Computed values

r²SCAN run on Fe6Zn (No. 69) finished: enthalpy of formation = 0.00 eV per atom
r²SCAN run on Sr3WP4 (No. 62) finished: enthalpy of formation = -1.02 eV per atom
r2SCAN+rVV10 run on CuAu5Se3 (No. 62) finished: enthalpy of formation = -0.05 eV per atom
r²SCAN run on ZnRh2O5 (No. 63) finished: enthalpy of formation = -0.92 eV per atom
r²SCAN run on Sc15Ru16N15 (P3), no spin finished: enthalpy of formation = -1.23 eV per atom
r²SCAN run on Mg4SnB2 (No. 160) finished: enthalpy of formation = -0.12 eV per atom
r2SCAN+U run on Cs4Cu5ZnHf2F24 (No. 12) finished: enthalpy of formation = -2.86 eV per atom
r²SCAN run on In2Al (P-3) finished: enthalpy of formation = 0.04 eV per atom
r2SCAN+rVV10 run on MgSnSb2 (No. 33) finished: enthalpy of formation = -0.18 eV per atom
r²SCAN run on ScRu3Au (No. 57) finished: enthalpy of formation = -0.31 eV per atom
r²SCAN run on Hf2B (No. 12) finished: enthalpy of formation = -0.53 eV per atom
r²SCAN run on Ba2Fe3O7 (No. 113) finished: enthalpy of formation = -2.15 eV per atom